Calculated properties

- gas-phase dissociative electron attachment e⁻ + La(NH2)(OEt)2 → La(OEt)2⁻ + NH2: PBE0-D3(BJ)//ωB97X-D3(BJ) (remark: not checked against measurements) thermodynamic energy threshold E_thr at 0 K 3.15 eV
- gas-phase dissociative ionization e⁻ + Te(NH2)(OtBu) → Te(NH2) + OtBu⁺ (rearranged) + 2 e⁻: r²SCAN-D4//ωB97X-D3(BJ) (remark: not checked against measurements) thermodynamic energy threshold E_thr at 0 K 8.14 eV
- gas-phase dissociative electron attachment e⁻ + MnCp(CO)(PF3) → MnCp(CO) + PF3⁻: ωB97M-V//ωB97X-D3(BJ) (remark: not checked against measurements; a ground state's spin is unsure) thermodynamic energy threshold E_thr at 0 K 1.21 eV
- gas-phase ion-pair formation e⁻ + AlCl(NMe2)2 → Al(NMe2)2⁺ + Cl⁻ + e⁻: CCSD(T)//ωB97X-D3(BJ) (remark: not checked against measurements) thermodynamic energy threshold E_thr at 0 K 7.99 eV
- gas-phase dissociative ionization e⁻ + GaMe2(iPr-amd) → GaMe2 + iPr-amd⁺ (rearranged) + 2 e⁻, iPr-amd: N,N'-diisopropylacetamidinato: r²SCAN-D4//ωB97X-D3(BJ) (remark: not checked against measurements) thermodynamic energy threshold E_thr at 0 K 9.77 eV
- Mn(SiH3)(CO)4⁻ formation through loss of neutral CO in DEA to gaseous Mn(SiH3)(CO)5: r²SCAN-D4//ωB97X-D3(BJ) (remark: not checked against measurements) thermodynamic energy threshold E_thr at 0 K -0.77 eV
- the gas-phase dissociative ionization e⁻ + Hf(OMe)4(SMe2) → Hf(OMe)3(SMe2)⁺ + OCH3 + 2 e⁻: ωB97M-V//ωB97X-D3(BJ) (remark: not checked against measurements) thermodynamic energy threshold E_thr at 0 K 9.25 eV
- gas-phase dissociative electron attachment e⁻ + S(OEt)2 → S(OEt)⁻ + OEt: ωB97M-V//ωB97X-D3(BJ) (remark: not checked against measurements; a structure keeps a stray imaginary mode) thermodynamic energy threshold E_thr at 0 K 1.02 eV
- gas-phase dissociative ionization e⁻ + GaMePh → GaPh + CH3⁺ + 2 e⁻: CCSD(T)//ωB97X-D3(BJ) (remark: not checked against measurements) thermodynamic energy threshold E_thr at 0 K 11.19 eV
- gas-phase DI process e⁻ + Y(NCO)3 → 2e⁻ + Y(NCO)2⁺ + NCO: r²SCAN-D4//ωB97X-D3(BJ) (remark: not checked against measurements) thermodynamic energy threshold E_thr at 0 K 11.46 eV
- the gas-phase ion-pair formation e⁻ + V(vinyl)4 → V(vinyl)3⁺ (rearranged) + C2H3⁻ + e⁻: r²SCAN-D4//ωB97X-D3(BJ) (remark: not checked against measurements) thermodynamic energy threshold E_thr at 0 K 8.05 eV
- gas-phase ion-pair formation e⁻ + As(NHMe)3 → As(NHMe)2⁻ + NHMe⁺ (rearranged) + e⁻: PBE0-D3(BJ)//ωB97X-D3(BJ) (remark: not checked against measurements) thermodynamic energy threshold E_thr at 0 K 8.01 eV
- the gas-phase dissociative electron attachment e⁻ + Ir(iPr-amd)(C2H4) → Ir(C2H4) + iPr-amd⁻, iPr-amd: N,N'-diisopropylacetamidinato: ωB97M-V//ωB97X-D3(BJ) (remark: not checked against measurements) thermodynamic energy threshold E_thr at 0 K 1.84 eV
- gas-phase ion-pair formation e⁻ + Hf(NHtBu)(OMe)3 → Hf(NHtBu)(OMe)2⁺ (rearranged) + OCH3⁻ + e⁻: PBE0-D3(BJ)//ωB97X-D3(BJ) (remark: not checked against measurements) thermodynamic energy threshold E_thr at 0 K 9.05 eV
- the gas-phase dissociative ionization e⁻ + ZrH(iPr)3 → Zr(iPr)3 + H⁺ + 2 e⁻: B2GP-PLYP-D3(BJ)//ωB97X-D3(BJ) (remark: not checked against measurements) thermodynamic energy threshold E_thr at 0 K 16.83 eV
- the gas-phase dissociative electron attachment e⁻ + ZrCl3(hmds) → ZrCl2(hmds)⁻ + Cl, hmds: bis(trimethylsilyl)amido: r²SCAN-D4//ωB97X-D3(BJ) (remark: not checked against measurements) thermodynamic energy threshold E_thr at 0 K 4.13 eV
- gas-phase ion-pair formation e⁻ + AlF3·C5H5N → AlF3⁻ + C5H5N⁺ + e⁻, py: pyridine: CCSD(T)//ωB97X-D3(BJ) (remark: not checked against measurements) thermodynamic energy threshold E_thr at 0 K 10.11 eV
- gas-phase dissociative electron attachment e⁻ + AsMe2(NHtBu) → AsMe2 + NHtBu⁻: CCSD(T)//ωB97X-D3(BJ) (remark: not checked against measurements) thermodynamic energy threshold E_thr at 0 K 1.96 eV
- the gas-phase ion-pair formation e⁻ + CoCp(CO)(OH2) → CoCp(OH2)⁻ (rearranged) + CO⁺ + e⁻: ωB97M-V//ωB97X-D3(BJ) (remark: not checked against measurements; a ground state's spin is unsure) thermodynamic energy threshold E_thr at 0 K 14.10 eV
- gas-phase DI process e⁻ + W(CO)3(NH3) → 2e⁻ + W(CO)2(NH3)⁺ + CO: CCSD(T)//ωB97X-D3(BJ) (remark: not checked against measurements; a large triples correction) thermodynamic energy threshold E_thr at 0 K 9.36 eV
- gas-phase dissociative ionization e⁻ + CoMe(CO)3 → CoMe(CO)2⁺ + CO + 2 e⁻: CCSD(T)//ωB97X-D3(BJ) (remark: not checked against measurements; some of this molecule's thresholds have a large triples correction; a ground state's spin is unsure; spin-contaminated) thermodynamic energy threshold E_thr at 0 K 9.14 eV
- dissociative ionization of gaseous Y(OAc)3 by electron impact to give Y(OAc)2, rearranged OAc⁺ and 2 outgoing electrons: ωB97M-V//ωB97X-D3(BJ) (remark: not checked against measurements) thermodynamic energy threshold E_thr at 0 K 13.87 eV
- gas-phase dissociative electron attachment e⁻ + VCpF → VCp⁻ + F: ωB97M-V//ωB97X-D3(BJ) (remark: not checked against measurements; a ground state's spin is unsure) thermodynamic energy threshold E_thr at 0 K 6.32 eV
- the gas-phase ion-pair formation e⁻ + Al(iPr)3 → Al(iPr)2⁺ + iPr⁻ + e⁻: CCSD(T)//ωB97X-D3(BJ) (remark: not checked against measurements) thermodynamic energy threshold E_thr at 0 K 9.26 eV
- gas-phase dissociative electron attachment e⁻ + GeCl2(OiPr) → GeCl(OiPr) + Cl⁻: CCSD(T)//ωB97X-D3(BJ) (remark: not checked against measurements) thermodynamic energy threshold E_thr at 0 K -1.73 eV
- gas-phase ion-pair formation e⁻ + Sn(hmds)(OH) → Sn(hmds)⁺ + OH⁻ + e⁻, hmds: bis(trimethylsilyl)amido: B2GP-PLYP-D3(BJ)//ωB97X-D3(BJ) (remark: not checked against measurements) thermodynamic energy threshold E_thr at 0 K 7.92 eV
- gas-phase dissociative ionization e⁻ + BF3(PMe3) → BF3⁺ + PMe3 + 2 e⁻: CCSD(T)//ωB97X-D3(BJ) (remark: not checked against measurements) thermodynamic energy threshold E_thr at 0 K 16.25 eV
- the gas-phase dissociative ionization e⁻ + YCl3(NHMe2) → YCl3 + HNMe2⁺ + 2 e⁻: CCSD(T)//ωB97X-D3(BJ) (remark: not checked against measurements) thermodynamic energy threshold E_thr at 0 K 10.05 eV
- gas-phase ion-pair formation e⁻ + Mo(NCMe)2 → Mo(NCMe)⁻ + MeCN⁺ + e⁻, NCMe: acetonitrile: ωB97M-V//ωB97X-D3(BJ) (remark: not checked against measurements; a ground state's spin is unsure) thermodynamic energy threshold E_thr at 0 K 12.95 eV
- gas-phase dissociative ionization e⁻ + SiMe3(nBu) → SiMe3 + nBu⁺ (rearranged) + 2 e⁻: CCSD(T)//ωB97X-D3(BJ) (remark: not checked against measurements) thermodynamic energy threshold E_thr at 0 K 10.97 eV
- the gas-phase dissociative ionization e⁻ + CoCp(CO)(NMe3) → CoCp(CO)⁺ + NMe3 + 2 e⁻: PBE0-D3(BJ)//ωB97X-D3(BJ) (remark: not checked against measurements; a ground state's spin is unsure) thermodynamic energy threshold E_thr at 0 K 7.87 eV
- the gas-phase dissociative electron attachment e⁻ + S(NEtMe)2 → S(NEtMe) + NEtMe⁻: CCSD(T)//ωB97X-D3(BJ) (remark: not checked against measurements) thermodynamic energy threshold E_thr at 0 K 1.45 eV